Q: What does r2SCAN+D4 give for K2NiF4-type Ca2SiO4 (I4/mmm, no. 139) (+2% biaxial strain in the (100) plane, other dimensions held) (remark: without LO-TO splitting)?
A: The top optical phonon is 740 cm⁻¹.

Task: estimate the PBEsol result for Ru5Ag3 (Amm2) (on the lattice of Ru5Rh3).
Answer: resistivity at 300 K 51 μΩ cm